Calculated properties

| Crystal | System | Theory | Remark | (+5/0) charge transition level above the a-InGaZnO4 VBM [eV] |
|---|---|---|---|---|
| N substituting for O together with added H near the amorphous SiO2/amorphous InGaZnO4 interface (structural model 2) | 6.4 Å from interface 1 on the amorphous InGaZnO4 side | TASK | one site in one model; the glass itself may hold the carrier; includes a wider rearrangement of the stack; an unsure charge correction; its depth differs with its charge; the same calculation in HSE06 missed its lab check | 0.65 |